## SnLa₂SrO₆ (space group P2₁/c, #14), (001) surface plane, 6.0 Å film
N12-SX results
EA: 2.20 eV

## ScSe₂, Y_Sc defect in a sheet, 1 in 12
r²SCAN+D3(BJ) results
EA: 4.34 eV

## SiSn (space group P4₃22, #95), (110) surface plane, 8.5 Å film, hydrogen-capped
r2SCAN results
EA: 3.60 eV

## InAgMgSe₃ (space group Cm, #8), (010) surface plane, 6.4 Å film
optB88-vdW results
EA: 4.28 eV

## MnCsBr₃ (space group P6₃/mmc, #194), (10-10) surface plane, 13.1 Å film
r²SCAN+rVV10 results
remark: not the ground state
EA: 2.67 eV

## Ca5S4Se (space group C2/m), (010) surface, 6.0 Å film
HSE06 results
EA: 2.26 eV

## LaK₃Br₆ (space group R-3, #148), (11-20) surface plane, 4.1 Å film
PBEsol results
EA: 3.37 eV

## AgNaN₂O₄ (space group Fdd2, #43), (100) surface plane, 9.6 Å film
PBEsol results
EA: 3.56 eV

## Cd₂RaP₂ (space group P-3m1, #164), (11-20) surface plane, 11.0 Å film
BEEF-vdW results
EA: 3.53 eV

## K₂HSBr (space group P2₁/m, #11), (010) surface plane, 7.2 Å film
HSE12s results
EA: 1.58 eV

## HgNa₂F₄ (space group C2/m, #12), (001) surface plane, 15.3 Å film
HSEsol results
EA: 3.57 eV

## YFBr₂, I_Br defect in a sheet, 1 in 18
HSE06 results
EA: 3.27 eV

## CdPb₄Te₅ (space group C2/m, #12), (100) surface plane, 7.7 Å film
r2SCAN results
EA: 4.03 eV

## CaBaS₂ (space group P6₃/mmc, #194), (11-20) surface plane, 6.2 Å film
r2SCAN results
EA: 1.60 eV

## MoWS₃Se (space group Pmc2₁, #26), 2D sheet, 1 layer
LDA results
remark: doubtful
EA: 4.30 eV

## BiCaBaBr (space group R-3m, #166), (10-11) surface plane, 13.5 Å film
HSE06 results
EA: 1.84 eV